Calculated properties

- LaWN3 (R3c): r²SCAN with spin–orbit coupling (remark: The undoped crystal's own electrons and holes change the coefficient by 10 μV/K or more up to 10¹⁸ per cm³ at 900 K, and the second set's often at heavier doping and lower temperature too. Those values hang on the gap, and on giving electrons and holes the same relaxation time. r2SCAN usually makes a gap too narrow. HSE06 gives these bands a gap of 1.91 eV) intrinsic Seebeck coefficient at 900 K -183 μV/K
- β-manganese selenide, temp. 300 K: DFT-r2SCAN frequency at which the normalised accumulated lattice thermal conductivity for 100 nm crystallites reaches 50% 50 cm⁻¹, frequency at which the normalised accumulated lattice thermal conductivity for 100 nm crystallites reaches 90% 112 cm⁻¹
- tetragonal CoBa3O5 (I4/mcm, tetragonal): r²SCAN+U (remark: has imaginary modes; without LO-TO splitting) ω_max(Γ) 707 cm⁻¹
- tetragonal HgAg2GeTe4 (I-4, tetragonal), holes: r²SCAN with spin–orbit coupling (remark: The undoped crystal's own electrons and holes change the coefficient by 10 μV/K or more up to 10¹⁹ per cm³ at 300 K, up to 10¹⁹ at 600 K and up to 10²⁰ at 900 K, and the second set's often at heavier doping and lower temperature too. Those values, of which some even have their sign reversed, hang on the gap, and on giving electrons and holes the same relaxation time. r2SCAN usually makes a gap too narrow. HSE06 gives these bands a gap of 0.33 eV) peak thermoelectric power factor per relaxation time at 600 K for a thermopower magnitude of 100 μV/K or more 16 ×10¹⁰ W/(m K² s)
- orthorhombic lithium metaborate dihydrate (Pbca, orthorhombic), temp. 300 K: DFT-r2SCAN frequency at which the normalised accumulated lattice thermal conductivity for 100 nm crystallites reaches 50% 69 cm⁻¹, frequency at which the normalised accumulated lattice thermal conductivity for 100 nm crystallites reaches 90% 172 cm⁻¹
- tetragonal Pt4Zr3Sb4 (I-42m, tetragonal), holes: r²SCAN with spin–orbit coupling (remark: The undoped crystal's own electrons and holes change the coefficient by 10 μV/K or more up to 10¹⁸ per cm³ at 900 K, and the second set's often at heavier doping and lower temperature too. Those values hang on the gap, and on giving electrons and holes the same relaxation time. HSE06 gives these bands a gap of 1.31 eV) thermopower S with 1e+18 carriers/cm³ at 900 K 651 μV/K, thermopower S with 1e+19 carriers/cm³ at 900 K 522 μV/K, thermopower S with 1e+20 carriers/cm³ at 900 K 327 μV/K, thermopower S with 1e+21 carriers/cm³ at 900 K 145 μV/K
- rhombohedral BaPdP2O8 (R-3, rhombohedral), temp. 300 K: DFT-r2SCAN lattice contribution to the thermal conductivity along a within one grain of size 100 nm 4.1 W/mK, intragrain lattice thermal conductivity along b for a grain size of 100 nm 4.1 W/mK, κ_L along c in a single 100 nm grain 1.9 W/mK
- monoclinic Se2S (C2, monoclinic), temp. 600 K: r²SCAN+rVV10 lattice contribution to the thermal conductivity along a within one grain of size 100 nm 0.42 W/mK, intragrain lattice thermal conductivity along b for a grain size of 100 nm 0.35 W/mK, κ_L along c in a single 100 nm grain 1.7 W/mK